| crystal | space group | functional | nearest-neighbor distance averaged over H atoms [angstrom] |
|---|---|---|---|
| Fr2RbBiH3F3 | Fmm2, #42 | HSE06 | 2.087 |